Calculated properties

crystal  system  method  remark  substitution energy [eV]
alpha-copper indium diselenide  Bi_In, on 1 of 8 sublattice sites  r²SCAN+D3(BJ)  doubtful: it includes the strain energy of another functional's geometry  1.61